Compound & Symmetry & Method & Unscreened free-electron (Drude) plasma energy [eV] & Smallest principal value of unscreened ħω_p [eV] & Energy of the lowest plasmon mode [eV] & Q$_{LSP}$ (−ε′/ε″) at 633 nm & Total solar absorptance of an opaque surface [%] & Light transmittance τ$_{v}$ of a 10 nm layer [%] \\
\hline
Ca3 Zn2 & P4$_{2}$/mnm & r²SCAN & 2.39 & 2.14 & 10.50 & 1.6 & 27 & 48 \\